Calculations on an O atom (neighbours In at 2.04 Å (which has 4 O), In at 2.10 Å (5 O), In at 2.34 Å (5 O), In at 2.47 Å (6 O); 2.39 Å from the defect) at an O vacancy (charge +2; the missing O was bonded to 3 In and 1 Zn; nearest metals In at 2.3 Å, In at 2.3 Å, In at 2.6 Å, Zn at 2.7 Å and In at 3.3 Å) in amorphous indium zinc oxide with an atomic In:Zn ratio of 2:1 (broadened by 1 eV, energy scale aligned to the experimental peak of ZnO) with r2SCAN with a full core hole (remark: such values missed their lab check; a learned potential made the glass; includes a lasting rearrangement of the glass) yield a leading-edge position of the O K-edge XAS at σ_abs = 0.25 Mb of 531.46 eV, a spectral centroid Ec of the oxygen K-edge absorption in the range 528 to 548 eV of 538.23 eV, an energy position of peak 1 of 3 in the O K-edge X-ray absorption near-edge structure of 533.4 eV, an O K-edge absorption peak energy (2nd of 3 peaks) of 536.8 eV and an O K-edge photoabsorption peak location (no. 3 of 3) of 547.2 eV.

Calculations on the mean spectrum of 8 random O atoms in amorphous InGaZnO4 (cooled at 270 K/ps) (defect-free, quenched sample 6, 1 eV broadening, energy scale calibrated to ZnO's measured peak) with LAK with a full core hole on r2SCAN geometries (remark: such values missed their lab check; a learned potential made the glass) yield a leading-edge position of the O K-edge XAS at σ_abs = 0.25 Mb of 532.01 eV, a spectral centroid Ec of the oxygen K-edge absorption in the range 528 to 548 eV of 538.50 eV and an O K-edge absorption peak energy (single peak) of 534.3 eV.

Calculations on an O atom (neighbours Ga at 1.85 Å (which has 4 O), In at 2.16 Å (6 O), Ga at 2.19 Å (5 O), In at 2.42 Å (6 O)) in amorphous In-Ga-Zn oxide (In:Ga:Zn = 3:2:1) (defect-free, quenched sample 6, 1 eV broadening, energy scale calibrated to ZnO's measured peak) with r2SCAN with half a core hole (remark: such values missed their lab check; a learned potential made the glass) yield a leading-edge position of the O K-edge XAS at σ_abs = 0.25 Mb of 531.95 eV, a spectral centroid Ec of the oxygen K-edge absorption in the range 528 to 548 eV of 538.66 eV, an energy position of peak 1 of 2 in the O K-edge X-ray absorption near-edge structure of 533.8 eV and an O K-edge absorption peak energy (2nd of 2 peaks) of 539.2 eV.